Computed values

| compound | symmetry | case | measured | theory | remark | result |
|---|---|---|---|---|---|---|
| InGa4N5 | R3m | -3% biaxial strain in the (0001) plane | - | PET-OMat-S (machine-learned potential) | - | volume 12.0 Å³ per atom |
| Ga2MnSi | Fm-3m, cubic | fixed Ni2MnSi cell | - | PBE | - | calculated band gap 0.00 eV |
| barium iodide (BaI2) | P-62m, hexagonal | - | - | LDA | - | calculated band gap 2.77 eV |
| Hf2O8PbSi | I-4m2, tetragonal | - | - | PBEsol | - | electron effective mass 0.58 electron masses |
| O10RuV2W | Pmn2_1, orthorhombic | +1% (001) biaxial strain | - | PBE | - | energy relative to the unstrained cell 1.265 meV/atom; mean in-plane stress, positive in tension 1.333 GPa |
| Al3Ni2Y | P6/mmm, hexagonal | - | a = 9.02, c = 4.07 Å (HoNi2.6Ga2.4 type) | PBEsol | - | lattice constant a 8.937 Å; lattice constant c 4.034 Å; density 5.128 g/cm³; mean distance to the nearest neighbour 2.557 Å; shortest distance from Ni to its first shell of neighbours 2.467 Å; longest distance from Ni to its first shell of neighbours 2.474 Å |
| Ba2CuSe3 | P-6, hexagonal | - | - | PET-OMat-S (machine-learned potential) | - | formation energy -1.07 eV per atom |
| SSeW | P-6m2, hexagonal | - | - | PBE+D3(BJ) | - | volume 18.6 Å³ per atom |
| AuCa2N | Fm-3m, cubic | - | - | LAK | doubtful: the cell is unstable against strain in DFT | elastic constant C11 184.5 GPa; elastic constant C12 21.11 GPa; elastic constant C44 -29.75 GPa |
| InB3N2As2 | Pmm2 | - | - | rev-vdW-DF2 | - | density 4.646 g/cm³; mean distance to the nearest neighbour 1.671 Å; lattice constant a 3.290 Å; lattice constant b 6.074 Å; lattice constant c 5.814 Å; mean distance from the In site to its 2 nearest neighbours 1.984 Å |
| Co3NiSi8 | Cmmm | -1.5% biaxial strain in the (001) plane | - | PBEsol | - | lattice constant a 7.426 Å; lattice constant b 10.49 Å; lattice constant c 3.808 Å; density 5.154 g/cm³; mean distance to the nearest neighbour 2.275 Å; shortest distance from Co to its first shell of neighbours 2.267 Å |
| GeLi2MoO6 | R-3, rhombohedral | - | - | PBEsol | - | formation energy -2.01 eV per atom |
| titanium dioxide (TiO2) | Fm-3m, cubic | fixed ZrO2 cell | unstrained TiO2 (anatase, I41/amd): hole mass 0.8 m_e | PBE | - | hole mass (harmonic mean over directions) 0.577 m_e |
| LaNaO6Pb2 | I-42m, tetragonal | fixed NaLaTi2O6 cell | - | r2SCAN | - | electron effective mass 0.28 electron masses |
| C5PbSi4 | I-4m2, tetragonal | - | - | r2SCAN | - | electron effective mass 0.32 electron masses |
| BiClFe2 | - | isolated sheet | - | vdW-DF-cx | - | magnetic moment 1.27 μB per atom |